Computed values

| Compound | Symmetry | Method | Magnetic moment per atom [μB per atom] |
|---|---|---|---|
| CuC2N3 | Cmcm | r²SCAN+rVV10 | 0.00 |
| RhInAg2F8 | P2 | r²SCAN+rVV10 | 0.00 |